At the DFT-r2SCAN level, Cu substituting for Ru at the Σ5 (210)[001] symmetric tilt grain boundary in RuAl with the CsCl structure (most compressed Ru substitutional site, solute coverage 1/1.19 nm⁻²) (remark: not checked against measurements) shows a segregation energy E_seg (zero: solute substituting in bulk RuAl, negative: bound) of 0.33 eV.